Computed values

Compound & Symmetry & Method & B$_{0}$ [GPa] \\
\hline
trigonal Cs$_{3}$Hg$_{2}$F$_{9}$ & P$\bar{3}$m1 & r2SCAN & 23 \\
AgScGeS3 & Cmcm & r2SCAN & 48 \\
tetragonal NbAgZn$_{2}$ & P4/mmm & r2SCAN & 130 \\
triclinic YAgMo$_{2}$O$_{8}$ & P$\bar{1}$ & r2SCAN & 73 \\
tetragonal PdPtCu & I4mm & r2SCAN & 205 \\
Sr3MgGe2O8 & P-3m1 & r2SCAN & 102 \\
tetragonal La$_{5}$Co$_{2}$Ag & I4/mcm & r2SCAN & 37 \\
hexagonal BaIn$_{5}$ & P6/mmm & r2SCAN & 34 \\
trigonal La$_{3}$N$_{2}$Se & P$\bar{3}$m1 & r2SCAN & 105 \\
Ca2PdSi & R3m & r2SCAN+rVV10 & 30 \\
cubic YScIrCu & F$\bar{4}$3m & r2SCAN & 118 \\
orthorhombic Pt$_{5}$Zn$_{2}$Si & Pbam & r2SCAN & 218 \\
hexagonal InAl$_{3}$Te$_{4}$ & P6$_{3}$mc & r2SCAN+rVV10 & 25 \\
tetragonal Ti$_{5}$GaAl$_{2}$ & I4/mmm & r2SCAN & 121 \\
tetragonal Nb$_{5}$Pd$_{4}$As$_{4}$ & I4/m & r2SCAN & 181 \\
triclinic C$_{16}$H$_{20}$Cl$_{2}$NiO$_{10}$ & P$\bar{1}$ & r2SCAN+rVV10 & 16 \\